PBEsol + spin-orbit coupling predicts that Cu2Sn2Sr [C2/m] has an intraband plasma frequency Ωp of 4.9 eV, an rms electron speed at EF of 0.72 ×10⁶ m/s, a Fermi-level density of states g(EF) summed over spin of 0.38 per eV per atom, an electron-phonon coupling strength of 0.36, a transport electron-phonon coupling constant of 0.36 and an energy below which phonons contribute 50% of the transport coupling constant λtr of 11 meV.